According to r2SCAN+rVV10, an O atom (in a molecule with no bond to the surface; bonded to H and O; accepting an H bond from O) of intact adsorbed H2O2 on hydroxylated α-cristobalite SiO2(101) (single silanols, 4.9 OH/nm²) (coverage 0.61 per nm²) has a d(O–H) of 0.97 angstrom, a d(O–O) of 1.45 angstrom, a H···acceptor distance of the hydrogen bond accepted from O of 1.79 angstrom and a Δz above the uppermost heavy atom of the adsorbate-free surface of 1.4 angstrom.